Simulation summary

Ti₃InC₂ MAX phase, spin-orbit: if heavy by phonons alone in r2SCAN, at 300 K -> phonon contribution to the electrical resistivity at room temperature at the r2SCAN level, with any spin-orbit coupling (SOC) correction included 14.20 uOhm cm, r2SCAN electron mean free path at room temperature, including any spin-orbit correction 14.4 nm